Simulation summary

La1 Ru1 Si2 (space group P21/m), neutral lanthanum vacancy / r2SCAN with the RPA's correction / RPA-corrected lanthanum vacancy formation energy 4.72 eV